DFT results

rev-vdW-DF2//r2SCAN+rVV10 gives the etch reaction MnCl2(s) + dmpe(g) → MnCl2(dmpe)(g) (dmpe = 1,2-bis(dimethylphosphino)ethane) of MnCl₂ in its bulk form in R-3m (remark: only r2SCAN+rVV10 has a lab check's verdict) a total reaction energy per atom removed of 0.14 eV.